Computed values

According to vdW-DF2, titanium germanide (TiGe) (space group P4/nmm) (at the lattice parameters of TiCu) has a DOS(E_F) of 1.053 states/eV per atom and an average Fermi velocity of 3.569 10⁵ m/s.
At the r²SCAN level, AuSbS2 (space group C2/m) (pressure: 1 GPa) shows a DOS(E_F) of 0.207 states/eV per atom and an average Fermi velocity of 8.176 10⁵ m/s.